crystal, space group, case, method, remark, result
amorphous In-Ga-Zn-O (In:Ga:Zn = 10:1:1), -, "In atom (with a share of the trapped electrons; neighbours O at 2.07, 2.14, 2.15 and 2.15 Å; nearest metal In at 2.95 Å; 4.33 Å from the defect) at interstitial H (charge -1; as a hydroxyl; nearest metals In at 2.4 Å, In at 2.5 Å, In at 2.7 Å, In at 2.9 Å and Ga at 3.2 Å)", r2SCAN, "such values missed their lab check, which had only other elements; a learned potential made the glass; it may ionize in a larger cell; metals trap two of the electrons, and in HSE06 such forms are almost never as stable as charge +1; includes a lasting rearrangement of the glass", ¹¹⁵In quadrupolar coupling constant C_Q 210 MHz; electric-field-gradient (EFG) asymmetry η 0.49
"near-interfacial germanium vacancy in a SiO2/Si0.5Ge0.5 heterostructure ((001) orientation, Si0.5Ge0.5 strained to match Si)", -, "3.7 Å into the Si0.5Ge0.5 from interface 1, at a site bonded to 1 Ge + 3 Si", HSE06, one site in one model, "net spin moment of the cell at charge -1 1 μ_B; R_min(Si-Si) across the vacancy (charge -1) 2.55 angstrom; largest atomic Hirshfeld spin population, on Si, charge state -1 0.30 μ_B"
"hydroxylated α-Al2O3(0001), with 15.3 bridging OH per nm²", -, "Al atom (bonded to 3 C, and to O of the surface) of intact adsorbed Al(iBu)3, coverage 0.73 per nm²", HSE06 ΔSCF on r2SCAN+rVV10 geometries, "its lab check passed, but had no case like this", binding energy offset of the aluminum 2p3/2 photoemission peak from the substrate's own peak -0.82 eV
F on O's site in amorphous In-Ga-Zn oxide (In:Ga:Zn = 2:1:2), -, "at an O site originally bonded to Ga at 1.82 Å, In at 2.17 Å, In at 2.27 Å, In at 2.31 Å", HISS, a learned potential made the glass; not checked against measurements; one site in one model, "Fermi level, counted upwards from the conduction band minimum, at which the ion takes two electrons and parts into a neutral O vacancy and a distant ion (charge +1) 0.71 eV"
a-Si3N4 carrying 4.3 F and 4.3 NH per square nanometre, -, "Al atom (bonded to 3 Cl, and to N of the surface) of intact adsorbed AlCl3, coverage 0.86 per nm²", PBEsol ΔSCF on r2SCAN+rVV10 geometries, "its lab check passed, but had no case like this; one small patch, and a learned potential made the glass; the surface is metastable, as it has a lower form; its calibration, in a metal, may not carry over", "Al 2p3/2 binding energy (referenced to the vacuum level of the adsorbate-free surface, calibrated to one measured line) 79.36 eV"
"C interstitial near the interface of SiO2 on the (0001) and (000-1) faces of 4H-SiC, model 3", -, "0.6 Å into the amorphous SiO2 from interface 2, the C face, (000-1), of 4H-SiC against SiO2, bonded to 1 C + 1 O at charge +2, bonded to 1 C + 1 H + 2 Si at charge -2, Fermi level at the VBM of 4H-SiC, against graphite", HSE06, one site in one model; the defect moves or rebonds away from this site; not checked against measurements, E_form(q = -2) 8.97 eV
non-crystalline In-Zn oxide of metal composition In:Zn = 1:2, -, "Zn atom (bonded to 4 O; to 5 O without the defect; 3.02 Å from the defect) at interstitial H (charge -1; as a hydroxyl; nearest metals Zn at 2.4 Å, Zn at 2.5 Å, In at 2.9 Å, Zn at 3.0 Å and In at 3.1 Å)", HSE06 on r2SCAN geometries, "such values missed their lab check; a learned potential made the glass; it may ionize in a larger cell; metals trap two of the electrons, and in HSE06 such forms are almost never as stable as charge +1; includes a lasting rearrangement of the glass", C_Q(⁶⁷Zn) 28.8 MHz
monoclinic HfO2, "P2_1/c, monoclinic", "V_{Hf}-W_{Hf} associate, charge -1, spin 1/2, about C1 symmetry, nucleus: O with 2 Hf at 2.11 to 2.22 Å, with the most spin", DD-PBE0 on HSE06 geometries, this charge is never the stable one, ¹⁷O hyperfine coupling (Axx + Ayy + Azz)/3 -41.1 MHz; ¹⁷O dipolar hyperfine coupling T (A∥ = a_iso + 2T) -129 MHz; ¹⁷O CQ -15.2 MHz; N↑ − N↓ in the atom's Voronoi cell 0.888 electrons